* Mo2Co3Ag (space group P-6m2), on the lattice of Mo2Co3Ni: HSE12 computed Eg 0.00 eV
* Cs3La3Te5S (space group Cm): r2SCAN computed Eg 2.15 eV
* Ca2MgTe3 (space group P-3m1): DD-r²SCANH computed Eg 2.88 eV
* tin monocarbide (space group P42/mnm): B1WC computed Eg 1.85 eV
* Hg3ZnS3Te (space group R3m): TPSSh computed Eg 0.56 eV
* Zr2Ti3VO2 (space group Imm2), -1.2% uniaxial deformation along [010]: HSE12s computed Eg 0.00 eV
* In2Ga2AlP5 (space group R3m): evGW0@r²SCAN computed Eg 1.95 eV
* K3GeSe3 (space group C2/m): PBEsol0 computed Eg 3.43 eV